monoclinic Ba2BiSbO6, V_O center, 4i site at (0.27, 0, 0.21) / r²SCAN with HSE06 band edges / emission FWHM at 300 K for electron capture in charge state +1: 0.56 eV
Zn2GeSiP4 [I-4], Ge_Zn center, under growth conditions most conducive to the defect, on the 2a site at (0, 0, 0) / r²SCAN with HSE06 band edges (remark: further charges may be stable) / defect formation energy ΔH_D,q (q = +2, E_F = E_V): -0.95 eV / defect formation energy ΔH_D,q (q = +1, E_F = E_V): 0.23 eV / defect formation energy ΔH_D,q (q = 0, E_F = E_V): 1.71 eV
Ag2ZnIn2S5 [Cm], vanadium on the Zn site / r²SCAN with HSE06 band edges (remark: further charges may be stable) / no. of unpaired electrons for defect charge +1: 2 / no. of unpaired electrons for defect charge 0: 3
BiTaO4 [P-1], (01-1) face, O termination above O and TaO, from the bulk band edges / DFT (r2SCAN) / EA: 3.58 eV
Cu3Ta7O19 [P63/m], O vacancy, site 4e at 0 0 0.16 / r²SCAN with HSE06 band edges (remark: further charges may be stable) / no. of unpaired electrons for defect charge +2: 0.00 / no. of unpaired electrons for defect charge +1: 1 / no. of unpaired electrons for defect charge 0: 0.00
CdGaAsS [R3m], V_S^0 center, S-rich / DFT (r2SCAN) / formation enthalpy: 2.81 eV
Ni2RhTe6 [P-31m], (2-1-12) face, 3 Te termination above Ni2Rh / r²SCAN+rVV10 / workfunction: 5.06 eV
PtIn2 [Fm-3m], (110) surface, ending in half a plane of PtIn2 over PtIn2 / DFT (r2SCAN) / workfunction: 4.27 eV
GeO [Pca2_1], Ge_i center / r²SCAN+rVV10 with HSE06 band edges / no. of unpaired electrons for defect charge +2: 0.00 / no. of unpaired electrons for defect charge 0: 0.00 / no. of unpaired electrons for defect charge -1: 1 / no. of unpaired electrons for defect charge -2: 0.00
FeCo3 [Fm-3m], (110) surface, ending in FeCo3 over FeCo3 / DFT (r2SCAN) / site-projected magnetic moment of the outermost Fe atoms: 3.15 Bohr magnetons / site-projected magnetic moment of the outermost Co atoms: 2.03 Bohr magnetons
SnGeTe2 [R3m], F_Te center, Wyck. 3a, frac. coords. 0 0 0.78 / r²SCAN+rVV10 with HSE06 band edges (remark: further charges may be stable) / transition level ε(+/−) measured from the VBM: 0.06 eV / transition level ε(+/−) measured down from the CBM: 0.23 eV
NaSi [C2/c], Ge on Si's site, site 8f at 0.06 0.2 0.69, in the growth that favours it most / r²SCAN with HSE06 band edges / defect formation energy ΔH_D,q (q = +2, E_F = E_V): 0.65 eV / defect formation energy ΔH_D,q (q = +1, E_F = E_V): 0.32 eV / defect formation energy ΔH_D,q (q = 0, E_F = E_V): 0.03 eV / defect formation energy ΔH_D,q (q = -2, E_F = E_V): 3.95 eV
HfTiN [Cmmm], (010) face, Hf termination above Hf / DFT (r2SCAN) / workfunction: 3.60 eV
MgCd3Te4 [Amm2], Te_Cd center, Wyck. 2a, frac. coords. 0 0 0.5 / r²SCAN+rVV10 with HSE06 band edges / transition level ε(−/2−) measured from the VBM: 1.53 eV / transition level ε(−/2−) measured down from the CBM: 0.38 eV
BaCuV2O7 [Pnma], (100) face, O termination above O and V / DFT (r2SCAN) / offset of occupied surface levels above the VB edge: 0.36 eV / mean in-plane tensile surface stress: 0.1 N/m
Al2Sn(BO3)2F2 [I4_1/amd], Mg_Al center, at the defect's most favorable μ limit / r²SCAN with HSE06 band edges (remark: further charges may be stable) / defect formation energy ΔH_D,q (q = 0, E_F = E_V): 1.78 eV / defect formation energy ΔH_D,q (q = -1, E_F = E_V): 3.43 eV
ZnBeSe2 [I-42d], interstitial Se / r²SCAN with HSE06 band edges / transition level ε(2+/+) measured from the VBM: 0.26 eV / transition level ε(2+/+) measured down from the CBM: 3.35 eV / transition level ε(+/0) measured from the VBM: 0.57 eV / transition level ε(+/0) measured down from the CBM: 3.04 eV / transition level ε(0/2−) measured from the VBM: 3.20 eV / transition level ε(0/2−) measured down from the CBM: 0.41 eV
LaNbO4 [I4_1/a], Nb_i center / r²SCAN with HSE06 band edges / no. of unpaired electrons for defect charge -1: 0.00
LiGeBO4 [I-4], Pm_Li center, at the defect's most favorable μ limit / r²SCAN with HSE06 band edges (remark: further charges may be stable) / midgap formation energy: 2.61 eV
cubic perovskite SrSiO3, P_Si center, at the defect's most favorable μ limit / r²SCAN with HSE06 band edges / midgap formation energy: 2.43 eV
C20H14O2 [P-1], Cl_O center / hybrid DFT (HSE06) (remark: further charges may be stable) / transition level ε(+/0) measured from the VBM: 1.39 eV / transition level ε(+/0) measured down from the CBM: 2.19 eV
příbramite (CuSbSe2), Se_Sb center / r²SCAN+rVV10 with HSE06 band edges / no. of unpaired electrons for defect charge 0: 1 / no. of unpaired electrons for defect charge -1: 0.00
Ca2ScMoO6 [P2_1/c], (010) face, O termination above O and Ca, from the bulk band edges / hybrid DFT (HSE06) / EA: 3.80 eV
BiMgVO5 [P2_1/c], Li_Mg center / r²SCAN with HSE06 band edges / no. of unpaired electrons for defect charge +1: 0.00 / no. of unpaired electrons for defect charge 0: 1 / no. of unpaired electrons for defect charge -1: 0.00